According to GFN1-xTB (tight binding), Ge1 Sn1 (P63mc, No. 186) has a volume of 28 Å³/atom.
At the PBE+D3(BJ) level, Nb1 O4 W1 (P-6m2, No. 187) shows a density of states within about 0.2 eV of the Fermi energy of 0.436 states/eV per atom.
According to DFT (PBEsol), Al1 Cd1 Pt1 Sc1 (F-43m, No. 216) has a volume of 17 Å³/atom.
According to DFT (LDA), Al2 As1 P1 (P-4m2, No. 115) has a lowest zone-center optical phonon frequency (negative if imaginary) of 115.4 cm^-1 and a mean electronic dielectric constant ε∞ of 8.936.
At the DFT (r2SCAN) level, Se1 Te1 Ti1 (P-6m2, No. 187) shows a density of states within about 0.2 eV of the Fermi energy of 0.433 states/eV per atom.
According to DFT (PBEsol), Ag2 F6 K1 V1 (Fm-3m, No. 225) has a volume of 16 Å³/atom.
According to DFT (PBE), a two-dimensional structure of In1 Sb1 Se3 (remark: doubtful) has an ionization potential (IP) of 5.6 eV.
At the PET-OMat-S (machine-learned potential) level, Cd7 Pb1 (P4/mmm, No. 123) shows a volume of 24 Å³/atom.
According to DFT (PBE), Co2 Mn1 Pt1 (Cmm2, No. 35) (in the MnFeCo2 lattice) has a density of states within about 0.2 eV of the Fermi energy of 1.418 states/eV per atom, a degree of spin polarisation around EF of -28.91 % and a max. atomic spin moment ms of 2.257 μ_B.
At the DFT (PBEsol) level, Ge1 Ti1 W1 (P-62m, No. 189) (under 12 GPa) shows a volume of 15 Å³/atom.
At the WC level, AuCuSbBi (P3m1) shows a density of states within about 0.2 eV of the Fermi energy of 0.391 states/eV per atom.
According to DFT (r2SCAN), IrNi (Cmmm) has a mass per unit volume of 16.12 g/cm^3, an average nearest-neighbour interatomic distance of 2.533 Å, an a of 2.674 Å, a cell length b of 4.493 Å, a lattice parameter c of 4.303 Å and a mean Ni-site bond distance (CN = 10) of 2.594 Å.